{"formula": "Bi2In2Te5", "sg": "P-3m1", "xc": "r²SCAN+rVV10", "per-atom electron population of the occupied Te(5s) states": 1.8, "centre of gravity of the occupied Te 5s states with respect to the Fermi energy [eV]": -11.43, "per-atom electron population of the occupied Te(5p) states": 4.3, "centre of gravity of the occupied Te 5p states with respect to the Fermi energy [eV]": -3.01}
{"formula": "PtSc4Se2S", "sg": "P2/m", "xc": "r2SCAN", "per-atom electron population of the occupied Pt(5d) states": 8.9, "centre of gravity of the occupied Pt 5d states with respect to the Fermi energy [eV]": -3.91, "per-atom electron population of the occupied Sc(3d) states": 1.9, "centre of gravity of the occupied Sc 3d states with respect to the Fermi energy [eV]": -2.94, "per-atom electron population of the occupied Se(4p) states": 4.8, "centre of gravity of the occupied Se 4p states with respect to the Fermi energy [eV]": -4.63}
{"formula": "ThCo2GeC", "sg": "Cmcm", "xc": "r2SCAN", "per-atom electron population of the occupied Th(6d) states": 2.7, "per-atom electron population of the occupied Th(5f) states": 0.6, "centre of gravity of the occupied Th 5f states with respect to the Fermi energy [eV]": -2.42, "per-atom electron population of the occupied Co(3d) states": 7.8, "centre of gravity of the occupied Co 3d states with respect to the Fermi energy [eV]": -2.42, "per-atom electron population of the occupied Ge(4s) states": 1.4}
{"formula": "Zr2FeGe2", "sg": "C2/m", "xc": "r2SCAN", "per-atom electron population of the occupied Ge(4p) states": 3.1, "centre of gravity of the occupied Ge 4p states with respect to the Fermi energy [eV]": -3.47}